Computed values

VNbO₄ in #15 | LAK (remark: doubtful: it includes the strain energy of another functional's geometry) | formation energy -2.77 eV/atom
CuP₂MoSe₆ in #12 | r2SCAN+rVV10 | volume 21.7 Å³/atom
V₄FeAl₂O in #164 | GAM | formation energy -0.35 eV/atom
TaNb₉ in #123 | MACE-MPA-0 (machine-learned potential) (remark: without LO-TO splitting) | highest zone-center phonon frequency 212 cm-1
Ta₃CoNi₂Si₃ in #156 | PBEsol (remark: doubtful: the average over energy may be far from the value at the Fermi level itself, and can even change the other way) | density of states within about 0.2 eV of the Fermi level 0.544 states/eV per atom
Rh₃Ni₃Ag₂Al₈ in #123 | PBEsol | density of states within about 0.4 eV of the Fermi level 0.406 states/eV per atom | shear modulus (Hill average) 58.16 GPa | Young's modulus (Hill average) 156.1 GPa | elastic constant C11 275.1 GPa | elastic constant C12 80.86 GPa | elastic constant C13 151.2 GPa
ZrS₂O₈ in #12 | r2SCAN (remark: doubtful: it includes the strain energy of another functional's geometry) | formation energy -1.95 eV/atom; vs experimental value: ZrS2O8 (Pnma): formation enthalpy -2217.1 kJ/mol (298 K)
CrPd₈ in #139, ferromagnetic | r2SCAN | net magnetic moment 0.27 μB/atom